Simulation summary

Calculations on Sr$_7$Ru$_{12}$O$_{40}$ in P$\bar{1}$ with r2SCAN yield a magnetic moment of 0.00 μB per atom.

Calculations on Cu3Ta6WO19 in P63/m with r2SCAN yield a formation energy of -2.55 eV per atom.

Calculations on Sm2Ge2O7 in Pnma with r2SCAN yield a formation energy of -2.78 eV per atom.

Calculations on HfZr3TiTcSe12 in P1 with HSE06 yield a theoretical band gap of 0.69 eV.

Calculations on the strontium iodide SrI$_2$ in P4$_2$/mnm with r2SCAN yield a hole self-trapping energy of 0.38 eV and a depth of the self-trapped hole's level of 1.78 eV.

Calculations on W$_4$Si$_{11}$N$_{20}$ in P$\bar{3}$m1 with HSE06 yield a theoretical least direct gap of 3.04 eV and a theoretical band gap with spin-orbit coupling of 2.66 eV.

Calculations on the (010) face of Pt$_8$CuAg$_{15}$ intermetallic in Cm with r²SCAN+rVV10 yield a surface energy of 1.44 J/m².

With r2SCAN, we obtain for the barium tantalum telluride Ba$_5$Ta$_8$Te$_9$ in Cmmm (remark: the magnetic order is undecided) a magnetic moment of 0.00 μB per atom.

Calculations on the (010) surface of Pt3Ga2Si4 in Pmmn with r2SCAN yield a work function of 4.96 eV.

Calculations on CaFeMoSb$_2$P$_6$O$_{24}$ in R3 with r²SCAN+U yield a formation energy of -2.34 eV per atom.

Calculations on Ac$_5$Sb$_4$F$_3$ in P$\bar{1}$ with r²SCAN+rVV10 yield a formation energy of -2.48 eV per atom.

With PBEsol, we obtain for CaPbGeO4 in Pnma a formation energy of -2.03 eV per atom.

With r2SCAN, we obtain for the (115) face of Ti$_3$Al$_7$ intermetallic in P$\bar{4}$m2 a surface energy of 1.53 J/m².

Calculations on YMgGaO4 in Pnma with r2SCAN yield a magnetic moment of 0.00 μB per atom.

Calculations on substitutional Si on the Te site (SiTe) in ordered Ga$_{0.5}$Al$_{0.5}$Te in Cm with the study of a defect (r²SCAN+rVV10, against HSE06's band edges) yield a defect's formation energy in mid-gap, under the growth that favours it of 1.36 eV.

Calculations on the (100) surface of Cu(BF4)F2 in P21/c with HSE06, as a correction to r²SCAN+rVV10 yield an ionisation energy by HSE06 of 12.40 eV and an electron affinity by HSE06 at the most stable face of 9.83 eV.

Calculations on CdHg$_5$Nb$_3$Ta$_{18}$Ti$_3$ in Cmm2 with r2SCAN yield a formation energy of 0.03 eV per atom.

Calculations on Tb2Tc3Ga in R-3m with r2SCAN yield a density of 10.33 g/cm³, an energy above competing phases of -35 meV/atom and a states at Fermi level of 0.59 per eV per atom.

Calculations on ScPt2Cd in Fm-3m with r2SCAN yield a density of 13.13 g/cm³, a cohesive energy of 5.02 eV/atom and a states at Fermi level of 0.443 per eV per atom.

With r²SCAN+rVV10, we obtain for the lithium nickel zinc arsenide Li$_2$NiZnAs$_2$ in P$\bar{4}$m2 a volume of 15.6 Å³ per atom.

With r²SCAN+rVV10, we obtain for MgAl2Ge4As2Te2 in P-3m1 a shear modulus of 31 GPa and a Young's modulus of 81 GPa.

Calculations on Ag$_2$SiTe$_2$Se in Cmc2$_1$ with HSE06 yield a theoretical band gap of 1.11 eV.

Calculations on Ga$_2$CdSiAs$_4$ in I$\bar{4}$ with r²SCAN+rVV10 yield a formation energy of -0.28 eV per atom.

With r²SCAN+rVV10, we obtain for the copper cadmium zinc telluride CuCdZnTe$_3$ in Cm a density of 6.02 g/cm³, an energy above competing phases of 55 meV/atom, a cohesive energy of 2.76 eV/atom and a states at Fermi level of 0.47 per eV per atom.